Simulation summary

Eu-doped m-HfO₂ (P21/c), 18.8 cat% Eu, with 4.69% compensating O vacancies (fully relaxed, single Hf₂₆Eu₆O₆₁ SQS) was studied in r2SCAN+rVV10, where its mean Bader charge on Eu atoms equals 2.20 e, its mean Bader charge on Hf atoms equals 2.71 e and its mean Bader charge on O atoms equals -1.37 e.